[GGA-PBEsol] AcFI2, Te substituting for I in a sheet, 1 in 18: net spin moment of the cell = 1 μB, largest spin moment on one atom = 0.621 μB
[r²SCAN] K2NiF4-type Ba2SnO4, cadmium-for-tin substitution, 1 in 5: net spin moment of the cell = 2 μB, largest spin moment on one atom = 0.314 μB
[GGA-PBEsol] Ba5Sr2Au2 (P-3m1), neutral oxygen interstitial, 36-atom cell (remark: doubtful: the moment doesn't fit the electron count, so bands are partly filled on this k-mesh): net spin moment of the cell = 1.788 μB, largest spin moment on one atom = 0.111 μB
[DSH] Y2ScIn3Se6 (C2/m), cadmium-for-indium substitution (site 2 of 2), 1 in 12 (remark: doubtful): net spin moment of the cell = 1 μB
[DFT-LDA] AgNCO (Cmcm), silicon-for-oxygen substitution, 12.5% Si (remark: doubtful: the moment doesn't fit the electron count, so bands are partly filled on this k-mesh): net spin moment of the cell = 1.261 μB, largest spin moment on one atom = 0.161 μB
[HSE] MnAl (Pm-3m), niobium-for-aluminum substitution, 1 in 16 (remark: doubtful): net spin moment of the cell = 58.23 μB
[r2SCAN+rVV10] Sr2ZrSnO6 (P21/c), Bi substituting for Sn, 1 in 4 (remark: doubtful: the moment doesn't fit the electron count, so bands are partly filled on this k-mesh): net spin moment of the cell = 0.778 μB, largest spin moment on one atom = 0.137 μB
[GGA-PBEsol] rhombohedral BaTiO3, strontium-for-titanium substitution, 1 in 7: net spin moment of the cell = 1.997 μB, largest spin moment on one atom = 0.139 μB
[WC] LaAlO3 (Imma), germanium-for-aluminum substitution, 25% Ge (remark: doubtful): net spin moment of the cell = 0.364 μB, largest spin moment on one atom = 0.041 μB
[r²SCAN] La3Y2LuO9 (P3m1), neutral lanthanum vacancy (site 2 of 3), 30-atom cell: net spin moment of the cell = 3 μB, largest spin moment on one atom = 0.336 μB
[v2-sregTM] ordered Sc0.375In0.125Al0.5N (Pm), oxygen-for-nitrogen substitution (site 3 of 8), 6.25% O (remark: doubtful: the moment doesn't fit the electron count, so bands are partly filled on this k-mesh): net spin moment of the cell = 0.873 μB, largest spin moment on one atom = 0.213 μB
[GGA-PBEsol] FrAsTeO6 (P312), F substituting for O, 1 in 18 (remark: doubtful: the cell isn't fully relaxed): net spin moment of the cell = 1 μB, largest spin moment on one atom = 0.173 μB
[r2SCAN+rVV10] Cs2PoBr6 (Fm-3m), aluminum-for-polonium substitution, 1 in 4 (remark: doubtful: the moment doesn't fit the electron count, so bands are partly filled on this k-mesh): net spin moment of the cell = 0.593 μB, largest spin moment on one atom = 0.065 μB
[mBJ] ordered Mg0.75Zn0.25SiN2 (P1), oxygen-for-nitrogen substitution (site 2 of 8), 6.25% O: net spin moment of the cell = 1 μB, largest spin moment on one atom = 0.253 μB
[r2SCAN+D3(BJ)] CuH6N2Br (C2/c), tellurium-for-bromine substitution, 25% Te: net spin moment of the cell = 1 μB, largest spin moment on one atom = 0.229 μB
[r²SCAN] monoclinic InVO4 (C2/m), titanium-for-indium substitution (site 2 of 2), 1 in 4: net spin moment of the cell = 1 μB, largest spin moment on one atom = 0.390 μB
[r2SCAN+rVV10] In7GaP2As6 (Pmm2), neutral As vacancy (site 3 of 4), 32-atom cell (remark: doubtful: the moment doesn't fit the electron count, so bands are partly filled on this k-mesh): net spin moment of the cell = 0.519 μB, largest spin moment on one atom = 0.060 μB
[r2SCAN+rVV10] Ca2MnSbO6 (P21/m), zinc-for-manganese substitution, 1 in 4 (remark: not the ground state): net spin moment of the cell = 11 μB, largest spin moment on one atom = 3.392 μB
[GGA-PBEsol] HgGaTeI, germanium-for-gallium substitution in a sheet, 1 in 9 (remark: doubtful): net spin moment of the cell = 0.500 μB, largest spin moment on one atom = 0.055 μB
[r²SCAN] Pd3Ni7 (C2/m), neutral Ni vacancy (site 4 of 4), 30-atom cell (remark: doubtful: the k-mesh, or the interpolation on it, may be too coarse): net spin moment of the cell = 18.72 μB
[r2SCAN+D3(BJ)] ordered Ga0.125Al0.875P (P3m1), neutral phosphorus vacancy (site 4 of 8), 64-atom cell (remark: doubtful: the moment doesn't fit the electron count, so bands are partly filled on this k-mesh): net spin moment of the cell = 0.778 μB, largest spin moment on one atom = 0.075 μB
[r²SCAN] orthorhombic LaYO3 (Pnma), barium-for-yttrium substitution, 12.5% Ba: net spin moment of the cell = 1 μB, largest spin moment on one atom = 0.594 μB
[MGGAC] Ag4SiO4 (P42/n), chromium-for-silicon substitution, 1 in 4: net spin moment of the cell = 2 μB, largest spin moment on one atom = 1.773 μB
[DFT-LDA] KNa2ScI6 (R3), neutral iodine vacancy (site 1 of 2), 30-atom cell: net spin moment of the cell = 1 μB, largest spin moment on one atom = 0.414 μB